Simulation summary

## Ni8CdZn2Si13 (F-43m, #216)
r2SCAN results
cell volume per atom: 13 Å³ per atom

## Ca4Al6O12(O2) (R3m), (10-10) surface
r2SCAN results
specific surface energy: 1.4 J m⁻²